DFT results

Calculations on jacutingaite (HgPt₂Se₃) with HSE06+D3 yield a magnetization M of 0.00 Bohr magnetons per atom.